First-principles data

tetragonal PtYPO (space group P4/nmm, no. 129), keeping the LaPtPO lattice by PBEsol -> mean nearest-neighbour (NN) spacing 2.362 Å, average Y-site bond length (4 nearest neighbors) 2.313 Å
alpha-tetrathiafulvalene (C6H4S4), +1.5% biaxial strain parallel to (001), zero out-of-plane strain by r2SCAN+D3(BJ) -> mean nearest-neighbour (NN) spacing 1.307 Å, smallest first-neighbour distance of hydrogen 1.080 Å, maximum first-shell H–neighbour separation r_max 1.081 Å
hexagonal Bi2NiV6 (space group P-62m, no. 189), keeping the Ti6NiBi2 lattice by PBEsol -> mean nearest-neighbour (NN) spacing 2.518 Å, average distance from the V site to the atoms in its nearest-neighbour shell 2.968 Å
tetragonal CdPt2Cr (space group P4/mmm, no. 123), +2.4% axial strain along [110] at fixed cross-section by r²SCAN -> mean nearest-neighbour (NN) spacing 2.730 Å, smallest first-neighbour distance of platinum 2.679 Å, maximum first-shell Pt–neighbour separation r_max 2.944 Å
YAs (space group Pm-3m), on the lattice of YSb by r²SCAN -> mean nearest-neighbour (NN) spacing 3.293 Å, average As-site bond length (8 nearest neighbors) 3.293 Å
In3S4 (space group Fd-3m), +1% uniaxial strain along [001], other dimensions held by r²SCAN -> mean nearest-neighbour (NN) spacing 2.598 Å, smallest first-neighbour distance of indium 2.567 Å, maximum first-shell In–neighbour separation r_max 2.688 Å
rhombohedral RbO3I (space group R3m, no. 160) by r²SCAN (remark: doubtful) -> mean nearest-neighbour (NN) spacing 2.070 Å, unit-cell edge length c 7.873 Å [experimental value: a = 6.413, c = 7.892 Å]
monoclinic Ti2WCr3C6 (space group C2/m, no. 12), -4.5% axial strain along [010] at fixed cross-section by r²SCAN -> mean nearest-neighbour (NN) spacing 2.062 Å, smallest first-neighbour distance of chromium 2.041 Å, maximum first-shell Cr–neighbour separation r_max 2.105 Å
V2MoO8 (space group Cmm2), +2% biaxial strain in the (010) plane, other dimensions held by r²SCAN -> mean nearest-neighbour (NN) spacing 1.738 Å, smallest first-neighbour distance of vanadium 1.596 Å, maximum first-shell V–neighbour separation r_max 1.991 Å
MoTe2 (space group P21/m), +2.25% shear strain between [001] and [010] by r2SCAN+D3(BJ) -> mean nearest-neighbour (NN) spacing 2.730 Å, smallest first-neighbour distance of tellurium 2.693 Å, maximum first-shell Te–neighbour separation r_max 2.822 Å
monoclinic Bi2Ba3P4 (space group C2/c, no. 15), keeping the Ba3In2P4 lattice by r²SCAN -> mean nearest-neighbour (NN) spacing 2.682 Å, average Bi-site bond length (4 nearest neighbors) 2.904 Å
orthorhombic GaAlYN3 (space group Imm2, no. 44), keeping the YScGaN3 lattice by r²SCAN -> mean nearest-neighbour (NN) spacing 2.133 Å, average Al-site bond length (6 nearest neighbors) 2.201 Å
SnGeSTe (space group Pm), +3% uniaxial strain along [010], other dimensions held by r2SCAN+rVV10 -> mean nearest-neighbour (NN) spacing 2.636 Å, smallest first-neighbour distance of tellurium 2.736 Å, maximum first-shell Te–neighbour separation r_max 2.935 Å
Co3Cu3Sn2 (space group Pmmm), +2% uniaxial strain along [010], other dimensions held by PBEsol -> mean nearest-neighbour (NN) spacing 2.604 Å, smallest first-neighbour distance of tin 2.612 Å, maximum first-shell Sn–neighbour separation r_max 2.694 Å
monoclinic NiPd2PtGe4 (space group Pm, no. 6), +4.5% axial strain along [001] at fixed cross-section by r²SCAN -> mean nearest-neighbour (NN) spacing 2.470 Å, smallest first-neighbour distance of germanium 2.444 Å, maximum first-shell Ge–neighbour separation r_max 2.919 Å
rhombohedral Sn2Mo15Se19 (space group R-3c, no. 167), -3% biaxial strain parallel to (0001), zero out-of-plane strain by r²SCAN -> mean nearest-neighbour (NN) spacing 2.557 Å, smallest first-neighbour distance of selenium 2.516 Å, maximum first-shell Se–neighbour separation r_max 2.805 Å